Calculated properties

Calculations on AuF6Rb2 in #12 with r²SCAN shifted to the HSE06 gap yield a computed onset above band gap of 0.08 eV, an onset of direct absorption at 10 per μm of 4.69 eV, a direct absorption at 589 nm of 0.00 per μm and an efficiency of an ideal solar cell 0.5 μm thick by direct absorption of 6.0 %.

With r²SCAN+rVV10, we obtain for Bi3Br7S in #156 a hole mass (in the ab plane) of 2.5 m_e and a hole mass (along c) of 6.3 m_e.

Calculations on Bi2PbSe4 in #166 with r²SCAN+rVV10 yield an electron mass (in the ab plane) of 0.14 m_e and an electron mass (along c) of 0.94 m_e.

With r2SCAN, we obtain for La2Ti2O7 in Cmc21 an energy above hull of 7 meV/atom, a cohesive energy of 7.01 eV/atom and a density of 5.78 g/cm³. In experiments on La2Ti2O7 (monoclinic layered perovskite, P21), the density is 5.78 g/cm³ (theoretical density from unit cell).

With r²SCAN+rVV10, we obtain for Br5Ga2Sc in #15 an electron effective mass of 1.40 m_e.

Calculations on IrMnO6Sr in #149 with r²SCAN+U yield a quadrupole coupling size (Mn) of 9.11 MHz, a highest NQR line (Mn) of 2.73 MHz, a field gradient Vzz (O) of 5.53 ×10²¹ V/m², a field gradient's asymmetry (O) of 0.93, a quadrupole coupling size (O) of 3.42 MHz and a highest NQR line (O) of 0.916 MHz.

Calculations on Br3CeS in #12 with r²SCAN+U yield a resistivity times mean free path along worst axis of 212 ×10⁻¹⁶ Ω m² and a spin polarisation of current of 100 %.

With r2SCAN, we obtain for VMoB4 in Immm a volume of 8.3 Å³/atom.